DFT results

α-cristobalite SiO2(101) with 4.9 single silanols per nm², reaction O-SiHMe2* + H → O-SiMe2* + H2 (hydrogen abstraction by a radical; following O-H* + SiH2Me2 → O-SiHMe2* + H2; the grafted Si is bonded to one O of the surface), 1.63 nm² cell
functional: HSE06-D3(BJ)//r2SCAN+rVV10 with a CCSD(T) cluster correction
remark: not checked against measurements; no saddle was found
overall E_a (max. rise from any state to a later state, incl. desorption): 0.04 eV